Calculated properties

Crystal	Space group	Functional	Directional harmonic mean hole mass ⟨1/m_h*⟩⁻¹ [mₑ]
KNaZnTe2	I-4m2, no. 119	r²SCAN	0.639